Crystal  Symmetry  System  Method  Remark  Result
(0 1 0)-oriented α-strontium cyanamide surface  -  SrCN₂-terminated, with SrCN₂ beneath, from the bulk band edges  HSE06 hybrid DFT  -  valence band maximum below the vacuum level 5.08 eV
(101̄1)-oriented Mg₄PdAu₃ surface  R3̄m  Mg-terminated, with Au, Mg and Pd beneath  r2SCAN meta-GGA  -  electron work function 3.59 eV
(1 0 1̄)-oriented hafnium tritelluride surface  P2₁/m  Te-terminated, with 2 Te beneath  r²SCAN+rVV10  -  electron work function 4.66 eV
(0001)-oriented HgP₂ surface  R3m  P-terminated, with P and Hg beneath, from the bulk band edges  r²SCAN+rVV10  -  EA 4.45 eV
SrMn2Sb2  P-3m1  (10-12) surface, ending in Sb over Mn, from the bulk band edges  HSE06 hybrid DFT  -  valence band maximum below the vacuum level 4.42 eV
Al₂MoO₆  P4₂/mnm  interstitial hydrogen atom  r²SCAN with HSE06 band edges  further charges may be stable  charge-state transition level (+1/0) referenced to the VBM 1.75 eV; donor ionization energy (+1/0) 0.46 eV
SrW0.35Mo0.65O4  I41/a  random alloy  HSE06 hybrid DFT  -  calculated band gap with SOC 5.32 eV; calculated bowing parameter b of the energy gap 0.86 eV
wurtzite aluminum nitride  -  oxygen-vacancy pair (O_N–v_N)  r2SCAN meta-GGA  O_N–v_N(+4) may not be converged  charge-state transition level (+4/+2) referenced to the VBM -0.12 eV
Ba₂AgSb  Fm3̄m  interstitial hydrogen atom  r²SCAN+rVV10 with HSE06 band edges  -  charge-state transition level (+1/−1) referenced to the VBM 0.35 eV; charge-state transition level (+1/−1) under the CBM 0.12 eV
wurtzite zinc oxide  -  lithium-vacancy pair (Li_Zn–v_O)  HSE06 hybrid DFT  a level of Li_Zn(0) may be missing; Li_Zn probably holds its hole too weakly here  binding energy Eb (Fermi level at the valence band maximum, energy released on pairing) 1.26 eV; binding energy Eb (neutral pair from neutral constituents, energy released on pairing) 2.06 eV
Ru₀.₅Fe₀.₅Si  Pm3̄m  random solid solution  r2SCAN meta-GGA  -  ΔH_mix 50.7 meV atom⁻¹; solid-solution interaction parameter W 0.406 eV per shared site; density 7.79 g/cm³; excess volume relative to Vegard's law 1.3 %
(0 1 0)-oriented lead titanate surface  P2/c  Pb-terminated, with 2 O and Ti beneath, from the bulk band edges  r2SCAN meta-GGA  -  EA 2.13 eV
LaAu2  P6/mmm  (10-10) surface, ending in Au over La  r2SCAN meta-GGA  -  tensile surface stress τ averaged over in-plane directions 1.2 N/m
orthorhombic disilicon dinitride oxide  -  interstitial vanadium diffusion, doubly positive, unpaired electrons: 3  RPA+ on r²SCAN's orbitals  this method missed its lab check  migration barrier along [0 0 1] 0.76 eV
LaAs₂P₃  P2₁/m  germanium substitutional on phosphorus, site 4f at 0.38 0.59 0.02, in the growth that favours it most  r²SCAN with HSE06 band edges  -  formation energy (EF = Eg/2) 0.20 eV
BaMn2Bi2  I4/mmm  (001) surface, ending in half a plane of Ba over Bi  r²SCAN+rVV10  -  surface energy γ 0.60 J m⁻²
Ba3SnTeS4  Cmcm  Te vacancy, in the growth that favours it most  r²SCAN+rVV10 with HSE06 band edges  further charges may be stable  formation energy (EF = Eg/2) 0.90 eV
Ba₂ZnMoO₆  Fm3̄m  potassium substitutional on barium  r²SCAN with HSE06 band edges  -  number of unpaired electrons in the +1 charge state 0.00; number of unpaired electrons in the 0 charge state 1; number of unpaired electrons in the -1 charge state 0.00
MgGa2SiAs4  I-42m  As vacancy, in the growth that favours it most  r²SCAN with HSE06 band edges  -  formation energy at the VBM for charge state +3 2.08 eV; formation energy at the VBM for charge state +2 2.06 eV; formation energy at the VBM for charge state +1 1.94 eV; formation energy at the VBM for charge state 0 2.79 eV; formation energy at the VBM for charge state -1 3.71 eV; formation energy at the VBM for charge state -2 5.20 eV
(0001)-oriented scandium oxide surface  R3̄c  Sc-terminated, with 3 O beneath  r2SCAN meta-GGA  -  surface energy γ 1.72 J m⁻²
Sr₄BiI₅  C2/m  iodine vacancy defect, site 4i at 0.33 0 0.65  r²SCAN+rVV10 with HSE06 band edges  -  charge-state transition level (+1/0) referenced to the VBM 1.07 eV; donor ionization energy (+1/0) 0.91 eV
hexagonal rubidium magnesium fluoride  -  rubidium vacancy defect, site 4f at 1/3 2/3 0.1  r²SCAN with HSE06 band edges  further charges may be stable  acceptor ionization energy (0/−1) 2.62 eV; charge-state transition level (0/−1) under the CBM 6.68 eV
CaLaMg  P4/nmm  (001) surface, ending in Ca over Mg  r2SCAN meta-GGA  -  tensile surface stress τ averaged over in-plane directions 0.9 N/m
C54 TiGe2  Fddd  dilute P solute  r2SCAN meta-GGA  it replaces Ge  solution energy referenced to the solute chemical potential at saturation 0.81 eV; volume difference relative to the pure host -3.5 Å³ per solute atom